With PET-OMAD-S (machine-learned potential), we obtain for Cs3K2AgSb2 (R-3m) (-4.5% biaxial strain in the (0001) plane) a volume of 37.0 Å³ per atom.

Calculations on LaHS2 (#11) with PET-MAD-S 1.6 (machine-learned potential) yield a volume of 22.3 Å³ per atom.